Calculated properties

DFT-PBEsol predicts that Cs2MgZnSTe2 (Cm) has a lowest zone-center optical phonon frequency (negative if imaginary) of 45.87 cm⁻¹, an ε_∞ (isotropic average) of 5.201 and a static refractive index n(0) averaged over directions of 2.281.
DFT-HSE06 predicts that Mn3N (P6_322, #182) (remark: not the ground state) has a calculated VBM–CBM gap of 0.0 eV.